crystal, space group, case, theory, remark, result, experiment
Al4Fe6HfMn, C2/m, -, rVV10, -, density of states N(E) averaged over approximately E_F ± 0.4 eV 1.174 states/eV per atom; spin polarisation in the vicinity of the Fermi level -14.37 %; largest single-site spin moment (m_max) 2.036 μB, -
V2IrRh5, I4/mmm, -, r2SCAN+rVV10, -, density of states N(E) averaged over approximately E_F ± 0.4 eV 0.649 states/eV per atom, -
As2Bi3La6Sb, C2/m, under an applied pressure of 1.5 GPa, optB88-vdW, -, density of states N(E) averaged over approximately E_F ± 0.4 eV 0.216 states/eV per atom, -
Cr2MnMo3V6, Cmmm, uniaxially strained by +2.4% along [010], SCAN+rVV10, -, density of states N(E) averaged over approximately E_F ± 0.4 eV 0.749 states/eV per atom, -
Rh3Zr, R-3m, -, DFT (PBEsol), -, density of states N(E) averaged over approximately E_F ± 0.4 eV 0.899 states/eV per atom; max. Γ phonon freq. (computed cell) 228.6 cm-1, -
N6NbTa5, P-6, -, DFT (PBEsol), doubtful, density of states N(E) averaged over approximately E_F ± 0.4 eV 0.109 states/eV per atom, -
CN2NbV2, Imm2, -, DFT (PBEsol), -, density of states N(E) averaged over approximately E_F ± 0.4 eV 0.312 states/eV per atom; Voigt–Reuss–Hill shear modulus 154.7 GPa; Hill-averaged Young's modulus 394.3 GPa; VRH Poisson's ratio 0.274; longitudinal acoustic velocity (polycrystalline average) 8.800 km s⁻¹; isotropic aggregate V_S 4.909 km s⁻¹, -
Pd4Ru2Sc3Zr3, I4/mmm, -, r2SCAN+SOC, -, density of states N(E) averaged over approximately E_F ± 0.4 eV 0.634 states/eV per atom, -
CrSe4V, P2/m, -, hybrid DFT (HSE06), -, density of states N(E) averaged over approximately E_F ± 0.4 eV 0.304 states/eV per atom; spin polarisation in the vicinity of the Fermi level 42.21 %; largest single-site spin moment (m_max) 2.988 μB, -
C6Si5Ta, P3m1, -, GFN1-xTB (tight binding), -, density of states N(E) averaged over approximately E_F ± 0.4 eV 0.228 states/eV per atom, -
lithium nickel oxide, P21/c, -, DFT (PBEsol), -, density of states N(E) averaged over approximately E_F ± 0.4 eV 0.278 states/eV per atom; Voigt–Reuss–Hill shear modulus 70.05 GPa; Hill-averaged Young's modulus 178.6 GPa; max. Γ phonon freq. (computed cell) 563.9 cm-1; largest single-site spin moment (m_max) 0.719 μB; VRH Poisson's ratio 0.274, -
La4Y2SnSiC2, I4/mmm, -, HISS, -, density of states N(E) averaged over approximately E_F ± 0.4 eV 0.414 states/eV per atom; Voigt–Reuss–Hill shear modulus 54.12 GPa; Hill-averaged Young's modulus 131.1 GPa; max. Γ phonon freq. (computed cell) 470.5 cm-1; VRH Poisson's ratio 0.211; longitudinal acoustic velocity (polycrystalline average) 5.075 km s⁻¹, -
CuO2SeSr2, P4/mmm, -, DFT (LDA), -, density of states N(E) averaged over approximately E_F ± 0.4 eV 0.358 states/eV per atom, -
Ag2InLa, Fm-3m, -, DFT (PBEsol), -, density of states N(E) averaged over approximately E_F ± 0.4 eV 0.460 states/eV per atom, -
BaGa3Si, I4mm, -, DFT (PBEsol), -, density of states N(E) averaged over approximately E_F ± 0.4 eV 0.267 states/eV per atom; Voigt–Reuss–Hill shear modulus 41.59 GPa; Hill-averaged Young's modulus 101.3 GPa; stiffness matrix element C11 101.1 GPa; stiffness matrix element C12 43.21 GPa; stiffness matrix element C13 35.68 GPa, -
As3CuPb2, Cc, -, r2SCAN+SOC, -, density of states N(E) averaged over approximately E_F ± 0.4 eV 0.212 states/eV per atom, -
TaNbPd4, C2/m, -, revTPSS, -, density of states N(E) averaged over approximately E_F ± 0.4 eV 0.627 states/eV per atom, -
Nb2OS3, Pm, -, rVV10, -, density of states N(E) averaged over approximately E_F ± 0.4 eV 0.515 states/eV per atom; Voigt–Reuss–Hill shear modulus 26.10 GPa; Hill-averaged Young's modulus 66.95 GPa; max. Γ phonon freq. (computed cell) 505.4 cm-1; VRH Poisson's ratio 0.282, -
PScTi, P4/nmm, -, r2SCAN+SOC, -, density of states N(E) averaged over approximately E_F ± 0.4 eV 0.744 states/eV per atom, -
Ba2Cu3O6Sr, C2/m, -, DFT (LDA), -, density of states N(E) averaged over approximately E_F ± 0.4 eV 0.328 states/eV per atom, -
Ag2Pd3Pt3, P2/m, -, DFT (PBEsol), -, density of states N(E) averaged over approximately E_F ± 0.4 eV 1.182 states/eV per atom; Voigt–Reuss–Hill shear modulus 62.82 GPa; Hill-averaged Young's modulus 171.3 GPa; max. Γ phonon freq. (computed cell) 223.9 cm-1; excess enthalpy over a mechanical mixture of R-3m Pt3Ag and R-3m Pd3Ag -17.60 meV per atom; VRH Poisson's ratio 0.364, -
Pd3PtGe, Pm, -, DFT (r2SCAN), -, density of states N(E) averaged over approximately E_F ± 0.4 eV 0.496 states/eV per atom; max. Γ phonon freq. (computed cell) 258.2 cm-1; excess enthalpy over a mechanical mixture of Cmmm Pd4Ge and Cmmm Pt4Ge -10.63 meV per atom, -
Ti2TaNbCu8, C2/m, "+2% biaxial strain in the (010) plane, other dimensions held", DFT (r2SCAN), -, "density of states N(E) averaged over approximately E_F ± 0.4 eV 0.436 states/eV per atom; strain energy 12.80 meV per atom; average in-plane normal stress (+ tensile, − compressive) 7.455 GPa", -
CuAu-I-type MnPd, -, uniaxially strained by -1.5% along [110], DFT (PBEsol), -, density of states N(E) averaged over approximately E_F ± 0.4 eV 0.552 states/eV per atom; max. Γ phonon freq. (computed cell) 225.7 cm-1; largest single-site spin moment (m_max) 3.830 μB; strain energy 1.863 meV per atom; σ_uniaxial (tensile > 0) -2.568 GPa, "unstrained MnPd (CuAuI type, P4/mmm): ordered moment = 4.4 μB (for Mn, 298 K, neutron diffraction)"